DFT results

Within RPBE-D3//r²SCAN+rVV10, BH3 on low-cristobalite SiO2(101) with OSiMe3 and OH densities of 2.4 and 2.4 per nm², respectively (coverage 0.61 per nm², reacted: BCH6 (with CH3 from the surface, on Si)) (remark: not checked against measurements; one of several forms of this termination; counts from the monomer, though the vapour can be largely dimers; other products may be lower) is found to have an energy of reactive adsorption from the gas phase, negative for exothermic adsorption of -0.88 eV.